LAK on r2SCAN geometries run on a-InGaZnO4 at a low density of 4.75 g/cm³, Zn atom (neighbours O at 1.85, 1.88, 1.92 and 2.47 Å; nearest metal Ga at 2.94 Å; 3.18 Å from the defect) at interstitial H (charge +1; as a hydroxyl; nearest metals Ga at 2.4 Å, In at 2.7 Å, Zn at 2.9 Å, In at 2.9 Å and Zn at 3.2 Å) (remark: such values missed their lab check; a learned potential made the glass) finished: quadrupole coupling C_Q of ⁶⁷Zn = 53.4 MHz, field-gradient asymmetry η = 0.28